Calculated properties

formula, symmetry, case, theory, electronic density of states near the Fermi level (within about 0.2 eV) [states/eV per atom], mean in-plane normal stress in the tension-positive convention [GPa]
HfWCo, Fmmm, "(100) in-plane biaxial strain of +1.5%, no out-of-plane cell relaxation", PBEsol, 0.836, 7.520